Simulation summary

With r2SCAN+rVV10, we obtain for a Pd-for-Al substitution in Al1 Sb1 (F-43m) a palladium Bader net charge at a total defect charge of 0 of -0.40 e, a palladium Bader net charge at a total defect charge of -2 of -0.48 e and a palladium Bader net charge at a total defect charge of -3 of -0.58 e.